Relaxed structures from a DFT study of the ligand transfer F* + Sn(acac)2 → acac* + SnF(acac), which hands acac to the added Al atom (originally bonded to 5 F) on α-AlF3(01-12) with one added AlF3 unit

They can include metastable forms and reference structures, such as a clean host or a free molecule. Learned potentials proposed many of the starting structures, and made any amorphous part.

A slab (Al49C10F147H14O4Sn), relaxed in r2SCAN+rVV10 with the first 56 atoms held:
225
Lattice="13.872 0 0 0.5614 13.8607 0 0 0 30" pbc="T T F"
F 6.68 0.451 6
F 13.616 0.451 6.001
F 3.353 3.916 6
F 10.285 3.914 6.001
F 6.958 7.379 6.001
F 13.898 7.383 6
F 3.633 10.847 6
F 10.57 10.849 6
F 1.965 0.369 7.363
F 8.901 0.369 7.363
F 3.991 1.794 7.396
F 10.927 1.794 7.397
F 5.574 3.834 7.363
F 12.509 3.834 7.362
F 0.663 5.26 7.395
F 7.6 5.259 7.396
F 2.246 7.3 7.363
F 9.181 7.299 7.362
F 4.272 8.725 7.396
F 11.207 8.725 7.395
F 5.854 10.765 7.363
F 12.791 10.765 7.363
F 0.944 12.19 7.396
F 7.88 12.19 7.396
Al 0.153 0.141 7.579
Al 7.089 0.141 7.579
Al 3.762 3.606 7.579
Al 10.697 3.606 7.58
Al 0.434 7.072 7.579
Al 7.37 7.071 7.579
Al 4.042 10.536 7.579
Al 10.978 10.537 7.579
Al 3.605 0.18 7.966
Al 10.541 0.18 7.967
Al 0.277 3.646 7.966
Al 7.214 3.645 7.967
Al 3.886 7.111 7.966
Al 10.822 7.111 7.965
Al 0.559 10.576 7.966
Al 7.494 10.576 7.966
F 6.93 1.913 8.076
F 13.866 1.913 8.076
F 2.002 3.298 8.083
F 8.938 3.297 8.086
F 3.603 5.378 8.076
F 10.539 5.378 8.075
F 5.611 6.763 8.085
F 12.546 6.763 8.082
F 7.211 8.843 8.075
F 14.147 8.843 8.077
F 2.283 10.227 8.084
F 9.219 10.228 8.083
F 3.883 12.308 8.076
F 10.819 12.308 8.077
F 5.891 13.693 8.084
F 12.827 13.693 8.084
F 11.089 3.354 9.429
F 0.806 6.836 9.418
F 7.752 6.806 9.417
F 4.411 10.252 9.415
F 11.348 10.273 9.429
F 1.086 13.77 9.437
F 4.12 3.36 9.457
F 8.015 13.756 9.459
F 3.292 0.614 9.602
F 10.226 0.621 9.609
F 13.849 4.01 9.619
F 6.929 4.059 9.621
F 3.56 7.522 9.615
F 10.51 7.545 9.613
F 14.103 10.941 9.621
F 7.17 11 9.612
F 4.547 12.388 10.828
F 5.462 0.597 10.902
F 12.395 0.615 10.872
F 7.628 2.013 10.94
F 2.13 4.065 10.945
F 9.094 4.092 10.887
F 4.276 5.475 10.924
F 11.222 5.508 10.893
F 5.726 7.529 10.856
F 12.664 7.587 10.911
F 7.872 8.952 10.869
F 2.386 10.964 10.882
F 9.334 11.005 10.885
F 11.493 12.417 10.875
F 0.94 8.929 10.973
F 0.673 2.019 11.074
Al 10.831 3.759 11.146
Al 0.542 7.204 11.142
Al 7.475 7.211 11.127
Al 4.145 10.664 11.127
Al 11.082 10.688 11.143
Al 0.266 0.249 11.179
Al 7.207 0.282 11.224
Al 3.897 3.729 11.221
Al 3.744 0.26 11.312
Al 10.677 0.296 11.329
Al 4.015 7.202 11.348
Al 10.946 7.238 11.348
Al 7.615 10.679 11.344
Al 7.373 3.748 11.363
Al 0.414 3.776 11.355
Al 0.674 10.658 11.37
F 13.959 5.532 11.485
F 3.486 2.01 11.609
F 10.435 2.063 11.618
F 5.63 3.399 11.608
F 12.542 3.427 11.626
F 7.102 5.517 11.605
F 2.256 6.867 11.609
F 9.196 6.903 11.613
F 3.758 8.97 11.604
F 10.676 8.995 11.62
F 5.858 10.349 11.613
F 12.789 10.342 11.634
F 7.369 12.427 11.625
F 14.291 12.394 11.558
F 2.557 13.77 11.572
F 9.501 13.807 11.615
F 13.806 0.48 12.916
F 10.625 4.253 12.909
F 14.113 7.486 12.95
F 7.149 7.694 12.857
F 3.796 11.142 12.866
F 10.779 11.157 12.896
F 11.09 0.009 13.034
F 6.91 0.687 12.981
F 3.639 4.159 12.952
F 4.715 13.731 12.999
F 7.876 3.525 13.05
F 0.713 3.891 13.118
F 4.413 6.997 13.066
F 11.324 6.998 13.081
F 1.02 10.401 13.119
F 8.006 10.379 13.064
F 2.116 0.618 14.216
F 4.271 2.07 14.151
F 5.841 4.25 14.188
F 9.073 0.709 14.293
F 11.233 2.2 14.348
F 5.943 11.068 14.35
F 7.943 5.678 14.399
F 2.346 7.509 14.409
F 9.302 7.677 14.41
F 8.081 12.525 14.355
Al 7.559 7.385 14.501
F 4.498 9.096 14.451
F 11.429 9.129 14.473
Al 4.216 10.843 14.51
F 12.896 11.055 14.545
F 1.19 12.487 14.527
Al 0.362 0.369 14.642
F 0.094 2.123 14.58
Al 10.917 3.92 14.575
Al 0.625 7.307 14.623
Al 11.141 10.873 14.56
Al 3.853 0.439 14.714
Al 7.326 0.423 14.74
Al 4.16 3.827 14.685
Al 10.779 0.459 14.801
Al 0.6 3.77 14.928
Al 7.479 3.924 14.862
Al 4.138 7.308 14.899
Al 11.032 7.384 14.899
Al 7.704 10.837 14.866
F 2.347 3.455 14.986
F 12.659 4.142 14.972
Al 0.805 10.776 14.968
F 12.524 0.113 15.106
F 7.136 2.172 15.054
F 9.315 3.569 15.143
F 0.873 5.578 15.083
F 3.815 5.56 15.05
F 10.723 5.594 15.097
F 5.952 7.038 15.108
F 12.824 7.061 15.122
F 7.408 9.028 15.117
F 2.615 10.495 15.135
F 10.995 12.537 15.125
F 5.559 0.155 15.153
F 0.51 8.965 15.176
F 9.515 10.549 15.153
F 4.084 12.515 15.154
F 4.647 3.396 16.231
F 3.272 1.064 16.339
F 7.805 0.115 16.419
F 0.824 0.633 16.371
F 10.465 0.985 16.411
F 7.282 4.383 16.462
F 3.824 7.73 16.491
F 10.745 7.735 16.517
F 7.301 11.19 16.455
F 0.558 11.093 16.593
F 0.684 3.148 16.668
Al 1.879 1.835 17.213
H 12.196 11.116 17.175
H 11.126 9.679 17.495
C 11.504 10.633 17.869
O 2.769 3.178 18
O 10.681 12.819 18.101
Sn 8.888 0.654 18.212
C 10.402 11.57 18.25
H 5.349 4.064 18.283
O 1.799 0.855 18.704
H 9.086 9.993 18.744
H 12.114 10.407 18.749
C 9.196 11.068 18.722
H 6.078 11.363 18.7
C 3.656 3.021 18.912
H 4.111 5.087 18.969
C 4.618 4.131 19.098
C 8.086 11.84 19.076
O 8.054 13.12 19.074
C 6.814 11.172 19.484
C 2.736 0.863 19.602
H 6.926 10.097 19.603
C 3.698 1.858 19.7
H 3.342 12.645 19.985
H 5.129 4.081 20.057
H 6.445 11.619 20.409
H 4.456 1.774 20.464
C 3.26 13.576 20.55
H 2.289 13.555 21.048
H 4.054 13.628 21.29

A slab (Al49C10F147H14O4Sn), relaxed in r2SCAN+rVV10 with the first 56 atoms held:
225
Lattice="13.872 0 0 0.5614 13.8607 0 0 0 30" pbc="T T F"
F 6.68 0.451 6
F 13.616 0.451 6.001
F 3.353 3.916 6
F 10.285 3.914 6.001
F 6.958 7.379 6.001
F 13.898 7.383 6
F 3.633 10.847 6
F 10.57 10.849 6
F 1.965 0.369 7.363
F 8.901 0.369 7.363
F 3.991 1.794 7.396
F 10.927 1.794 7.397
F 5.574 3.834 7.363
F 12.509 3.834 7.362
F 0.663 5.26 7.395
F 7.6 5.259 7.396
F 2.246 7.3 7.363
F 9.181 7.299 7.362
F 4.272 8.725 7.396
F 11.207 8.725 7.395
F 5.854 10.765 7.363
F 12.791 10.765 7.363
F 0.944 12.19 7.396
F 7.88 12.19 7.396
Al 0.153 0.141 7.579
Al 7.089 0.141 7.579
Al 3.762 3.606 7.579
Al 10.697 3.606 7.58
Al 0.434 7.072 7.579
Al 7.37 7.071 7.579
Al 4.042 10.536 7.579
Al 10.978 10.537 7.579
Al 3.605 0.18 7.966
Al 10.541 0.18 7.967
Al 0.277 3.646 7.966
Al 7.214 3.645 7.967
Al 3.886 7.111 7.966
Al 10.822 7.111 7.965
Al 0.559 10.576 7.966
Al 7.494 10.576 7.966
F 6.93 1.913 8.076
F 13.866 1.913 8.076
F 2.002 3.298 8.083
F 8.938 3.297 8.086
F 3.603 5.378 8.076
F 10.539 5.378 8.075
F 5.611 6.763 8.085
F 12.546 6.763 8.082
F 7.211 8.843 8.075
F 14.147 8.843 8.077
F 2.283 10.227 8.084
F 9.219 10.228 8.083
F 3.883 12.308 8.076
F 10.819 12.308 8.077
F 5.891 13.693 8.084
F 12.827 13.693 8.084
F 4.137 3.347 9.439
F 7.757 6.81 9.419
F 4.422 10.268 9.42
F 11.355 10.278 9.42
F 1.098 13.706 9.401
F 8.031 13.733 9.422
F 11.053 3.368 9.469
F 0.79 6.825 9.466
F 3.279 0.61 9.606
F 10.218 0.594 9.618
F 6.923 4.08 9.615
F 13.823 4.087 9.597
F 3.579 7.533 9.615
F 10.531 7.518 9.622
F 7.173 11.011 9.611
F 14.111 10.983 9.617
F 0.667 1.995 10.809
F 5.456 0.599 10.874
F 12.384 0.582 10.864
F 7.614 2.017 10.873
F 2.136 4.053 10.87
F 9.079 4.08 10.942
F 4.294 5.477 10.905
F 5.745 7.544 10.852
F 12.681 7.535 10.947
F 0.944 8.936 10.936
F 7.883 8.966 10.874
F 2.405 10.993 10.871
F 9.338 11.019 10.875
F 4.549 12.411 10.853
F 11.49 12.417 10.896
F 11.211 5.48 10.99
Al 0.269 0.265 11.095
Al 7.21 0.286 11.132
Al 7.487 7.218 11.13
Al 4.155 10.672 11.134
Al 11.09 10.68 11.132
Al 3.885 3.744 11.183
Al 10.822 3.739 11.244
Al 0.561 7.194 11.241
Al 3.739 0.276 11.321
Al 0.416 3.732 11.291
Al 7.357 3.756 11.346
Al 0.691 10.661 11.347
Al 7.625 10.69 11.343
Al 10.672 0.282 11.355
Al 4.034 7.211 11.35
Al 10.961 7.225 11.361
F 3.49 2.024 11.609
F 10.42 2.021 11.629
F 5.612 3.404 11.598
F 12.554 3.38 11.597
F 7.097 5.522 11.617
F 14.04 5.473 11.621
F 2.297 6.865 11.616
F 9.199 6.91 11.61
F 3.776 8.984 11.611
F 10.686 8.998 11.593
F 5.873 10.369 11.618
F 12.804 10.362 11.62
F 14.318 12.433 11.596
F 7.372 12.453 11.614
F 2.545 13.812 11.603
F 9.48 13.811 11.628
F 13.826 0.73 12.824
F 6.903 0.753 12.879
F 3.585 4.17 12.923
F 7.188 7.711 12.863
F 10.774 11.148 12.877
F 3.846 11.175 12.876
F 0.821 3.366 12.979
F 10.577 4.07 13.019
F 4.489 6.981 13.048
F 0.32 7.594 12.993
F 4.688 13.793 13.039
F 11.043 0.024 13.101
F 7.77 3.463 13.05
F 11.314 7.051 13.077
F 1.096 10.411 13.061
F 8.011 10.437 13.071
F 4.255 2.089 14.21
F 5.757 4.148 14.243
F 0.944 5.52 14.27
F 2.461 7.628 14.32
F 1.252 12.51 14.346
Al 0.372 0.355 14.439
F 2.115 0.619 14.448
F 12.686 4.102 14.383
F 7.898 5.655 14.398
F 4.586 9.13 14.403
F 6 11.122 14.426
F 12.938 11.079 14.4
F 8.146 12.579 14.416
Al 7.3 0.451 14.528
F 9.05 0.661 14.546
Al 7.581 7.391 14.508
F 9.318 7.66 14.498
F 11.493 9.12 14.499
Al 11.195 10.839 14.517
Al 4.265 10.851 14.519
F 11.231 2.114 14.563
Al 4.048 3.868 14.634
Al 0.567 3.858 14.707
Al 3.901 0.434 14.806
Al 7.449 3.9 14.836
Al 10.946 3.871 14.815
Al 0.756 7.265 14.768
Al 10.825 0.391 14.946
Al 4.157 7.353 14.877
Al 11.121 7.363 14.896
Al 0.834 10.769 14.871
Al 7.76 10.827 14.902
F 0.21 2.022 14.997
F 2.299 3.484 15.018
F 10.728 5.614 14.985
F 12.647 0.032 15.087
F 5.662 0.117 15.123
F 7.127 2.089 15.113
F 9.214 3.555 15.113
F 3.834 5.579 15.056
F 5.975 7.045 15.101
F 12.872 6.997 15.062
F 0.516 9.029 15.103
F 7.418 9.045 15.12
F 2.652 10.523 15.114
F 9.559 10.521 15.092
F 4.134 12.524 15.178
F 11.062 12.465 15.161
F 4.382 3.374 16.319
F 3.602 1.044 16.429
F 0.201 4.002 16.417
F 7.06 4.309 16.412
O 1.243 6.703 16.429
F 10.874 7.682 16.533
F 3.928 7.816 16.47
F 7.49 11.248 16.495
F 0.565 11.254 16.456
F 10.645 0.728 16.585
H 9.295 5.526 16.621
O 11.392 3.832 16.756
F 1.592 1.999 17.502
Sn 13.199 2.33 17.508
Al 3.223 2.644 17.478
H 13.243 8.191 17.539
C 9.512 5.088 17.586
H 0.835 9.164 17.581
H 8.851 4.225 17.684
O 2.608 4.351 17.748
C 10.915 4.617 17.697
C 1.164 7.051 17.654
C 0.363 8.27 17.994
H 9.273 5.81 18.36
C 2.472 5.142 18.742
C 1.783 6.36 18.704
F 4.053 2.161 18.823
C 11.585 5.002 18.859
O 13.545 3.65 19.104
H 14.128 8.4 19.068
H 11.043 5.744 19.428
C 12.779 4.604 19.471
H 1.711 6.858 19.66
H 4.114 4.476 19.919
C 3.057 4.711 20.054
H 2.584 3.78 20.378
H 12.992 6.355 20.698
C 13.16 5.28 20.752
H 2.945 5.469 20.825
H 0.326 5.069 20.994
H 12.527 4.887 21.553

A slab (Al49C5F146H7O2), relaxed in r2SCAN+rVV10 with the first 56 atoms held:
209
Lattice="13.872 0 0 0.5614 13.8607 0 0 0 30" pbc="T T F"
F 6.68 0.451 6
F 13.616 0.451 6.001
F 3.353 3.916 6
F 10.285 3.914 6.001
F 6.958 7.379 6.001
F 13.898 7.383 6
F 3.633 10.847 6
F 10.57 10.849 6
F 1.965 0.369 7.363
F 8.901 0.369 7.363
F 3.991 1.794 7.396
F 10.927 1.794 7.397
F 5.574 3.834 7.363
F 12.509 3.834 7.362
F 0.663 5.26 7.395
F 7.6 5.259 7.396
F 2.246 7.3 7.363
F 9.181 7.299 7.362
F 4.272 8.725 7.396
F 11.207 8.725 7.395
F 5.854 10.765 7.363
F 12.791 10.765 7.363
F 0.944 12.19 7.396
F 7.88 12.19 7.396
Al 0.153 0.141 7.579
Al 7.089 0.141 7.579
Al 3.762 3.606 7.579
Al 10.697 3.606 7.58
Al 0.434 7.072 7.579
Al 7.37 7.071 7.579
Al 4.042 10.536 7.579
Al 10.978 10.537 7.579
Al 3.605 0.18 7.966
Al 10.541 0.18 7.967
Al 0.277 3.646 7.966
Al 7.214 3.645 7.967
Al 3.886 7.111 7.966
Al 10.822 7.111 7.965
Al 0.559 10.576 7.966
Al 7.494 10.576 7.966
F 6.93 1.913 8.076
F 13.866 1.913 8.076
F 2.002 3.298 8.083
F 8.938 3.297 8.086
F 3.603 5.378 8.076
F 10.539 5.378 8.075
F 5.611 6.763 8.085
F 12.546 6.763 8.082
F 7.211 8.843 8.075
F 14.147 8.843 8.077
F 2.283 10.227 8.084
F 9.219 10.228 8.083
F 3.883 12.308 8.076
F 10.819 12.308 8.077
F 5.891 13.693 8.084
F 12.827 13.693 8.084
F 4.136 3.343 9.436
F 11.078 3.336 9.413
F 7.76 6.811 9.419
F 4.42 10.273 9.426
F 11.352 10.275 9.428
F 1.093 13.712 9.411
F 8.027 13.732 9.423
F 0.789 6.831 9.472
F 3.272 0.613 9.604
F 10.214 0.598 9.615
F 6.894 4.077 9.609
F 13.837 4.073 9.606
F 3.588 7.538 9.616
F 10.542 7.538 9.622
F 7.18 11.005 9.616
F 14.123 10.975 9.624
F 0.657 1.992 10.831
F 9.066 4.066 10.837
F 5.448 0.597 10.864
F 12.38 0.585 10.869
F 7.603 2.013 10.871
F 2.138 4.047 10.885
F 4.304 5.479 10.892
F 11.22 5.483 10.885
F 5.757 7.547 10.86
F 7.892 8.965 10.886
F 2.408 10.994 10.893
F 9.342 11.007 10.891
F 4.547 12.414 10.859
F 11.478 12.414 10.896
F 12.688 7.532 10.978
F 0.953 8.937 10.957
Al 0.263 0.265 11.114
Al 7.2 0.285 11.134
Al 10.815 3.745 11.124
Al 7.498 7.216 11.134
Al 4.157 10.673 11.142
Al 11.095 10.67 11.145
Al 3.888 3.748 11.173
Al 3.733 0.281 11.315
Al 10.665 0.284 11.35
Al 0.417 3.725 11.325
Al 7.357 3.752 11.333
Al 0.573 7.19 11.253
Al 4.045 7.212 11.351
Al 10.97 7.211 11.368
Al 0.695 10.661 11.368
Al 7.628 10.689 11.353
F 3.497 2.028 11.616
F 10.419 2.045 11.606
F 5.614 3.403 11.6
F 12.527 3.398 11.578
F 7.109 5.515 11.61
F 14.041 5.47 11.624
F 2.311 6.859 11.615
F 9.211 6.889 11.599
F 3.782 8.985 11.619
F 10.701 8.979 11.621
F 5.875 10.371 11.624
F 12.809 10.361 11.627
F 14.316 12.433 11.606
F 7.371 12.453 11.614
F 2.546 13.815 11.609
F 9.47 13.827 11.627
F 6.855 0.746 12.887
F 13.82 0.718 12.852
F 3.605 4.192 12.909
F 10.475 4.203 12.853
F 7.226 7.706 12.87
F 10.788 11.132 12.888
F 3.856 11.189 12.89
F 0.811 3.335 13.009
F 7.801 3.449 13.029
F 4.513 6.981 13.046
F 0.344 7.593 13
F 4.695 13.81 13.04
F 11.043 0.021 13.077
F 11.288 6.938 13.099
F 1.088 10.438 13.095
F 8.004 10.465 13.088
F 4.244 2.109 14.247
F 5.79 4.146 14.24
F 12.649 4.068 14.23
F 0.95 5.494 14.217
F 7.915 5.636 14.316
F 2.489 7.604 14.323
F 2.104 0.606 14.426
F 9.022 0.66 14.431
F 11.189 2.136 14.448
F 4.593 9.138 14.393
Al 0.325 0.386 14.493
Al 7.277 0.472 14.537
Al 10.924 3.881 14.49
Al 7.609 7.364 14.52
F 11.462 9.075 14.461
Al 11.19 10.807 14.534
Al 4.266 10.859 14.534
F 12.933 11.027 14.473
F 5.994 11.131 14.456
F 1.202 12.529 14.458
F 8.089 12.597 14.49
Al 4.06 3.908 14.603
F 9.349 7.576 14.565
Al 3.86 0.449 14.779
Al 0.539 3.845 14.789
Al 7.5 3.918 14.835
Al 0.794 7.215 14.768
Al 10.785 0.399 14.918
Al 11.151 7.304 14.943
Al 4.187 7.369 14.88
Al 0.831 10.743 14.928
Al 7.755 10.818 14.932
F 2.339 3.514 15.029
F 12.585 0.073 15.096
F 0.248 2.013 15.103
F 7.156 2.113 15.128
F 9.289 3.567 15.066
F 3.868 5.595 15.065
F 6 7.032 15.101
F 12.907 6.975 15.059
F 0.566 8.983 15.128
F 7.444 9.028 15.101
F 2.664 10.541 15.135
F 9.551 10.517 15.11
F 11.045 12.462 15.125
F 5.614 0.199 15.178
F 10.824 5.496 15.161
F 4.136 12.558 15.2
F 4.569 3.463 16.303
F 13.909 4.153 16.354
F 7.216 4.374 16.413
O 1.309 6.58 16.421
F 10.503 0.784 16.513
F 3.427 1.169 16.457
F 3.955 7.833 16.468
F 0.577 11.166 16.528
F 7.465 11.198 16.529
F 10.942 7.701 16.556
Al 3.596 2.648 17.463
C 0.96 6.689 17.633
H 13.06 7.851 17.578
H 0.669 8.802 17.649
O 2.395 3.879 17.687
C 14.056 7.903 18.034
C 1.207 5.722 18.646
C 1.774 4.463 18.679
F 4.331 2.095 18.814
H 13.935 7.984 19.11
H 0.792 6.012 19.601
H 1.116 2.749 19.73
C 1.685 3.66 19.937
H 2.682 3.35 20.257
H 1.195 4.199 20.743
